Calculated properties

La4Ir3Cu (No. 25), neutral point defect La_{Ir} (site 1 of 3), supercell size: 32 atoms, reference: pure elements | PBEsol | E_form 1.14 eV
MgZnO2 (No. 113), neutral point defect Mg_{Zn} (site 1 of 2), supercell size: 32 atoms, reference: pure elements | HSE06 | E_form -2.25 eV
YRuZn2 (I4/mmm), neutral Y-on-Zn antisite, 32-atom cell, from the pure elements | HSE06 (remark: doubtful: it includes the strain energy of another functional's geometry) | E_form 1.46 eV
Ca2MgSbBi (No. 36), neutral point defect V_{Sb}, supercell size: 30 atoms, reference: pure elements | TPSS (remark: doubtful: it includes the strain energy of another functional's geometry) | E_form 3.54 eV
HfSn2GeO8 (No. 115), neutral point defect V_{O} (next to 1 Ge and 2 Sn), supercell size: 24 atoms, reference: pure elements | WC (remark: doubtful: it includes the strain energy of another functional's geometry) | E_form 3.86 eV
NbMnAu2 (No. 123), neutral point defect B_{i}, supercell size: 32 atoms, reference: pure elements | PBEsol | E_form 0.98 eV
TiTaIr2Co4 (No. 25), neutral point defect Ta_{Ir} (next to 6 Co, 2 Ir, 2 Ta and 2 Ti), supercell size: 32 atoms, reference: pure elements | MACE-MPA-0 (machine-learned potential) | E_form 1.03 eV
Ta2WMo2S10, neutral point defect V_{S} (next to 3 Mo) in a sheet, supercell size: 30 atoms, reference: pure elements | r²SCAN | E_form 3.00 eV
Ga8P3As3Sb2 (No. 38), neutral point defect V_{As} (site 1 of 2), supercell size: 32 atoms, reference: pure elements | LDA (remark: doubtful: it includes the strain energy of another functional's geometry) | E_form 2.81 eV
In2PSb (Pm), neutral P vacancy (site 1 of 3), 24-atom cell, from the pure elements | OFR2 (remark: doubtful: it includes the strain energy of another functional's geometry) | E_form 2.15 eV
BaCoS2O8 (No. 12), neutral point defect V_{O} (site 3 of 3), supercell size: 36 atoms, reference: pure elements | vdW-DF2 (remark: doubtful: it includes the strain energy of another functional's geometry) | E_form 2.51 eV
Ta3W2Mo (No. 65), neutral point defect V_{W} (site 3 of 3), supercell size: 36 atoms, reference: pure elements | LDA (remark: doubtful: it includes the strain energy of another functional's geometry) | E_form 3.85 eV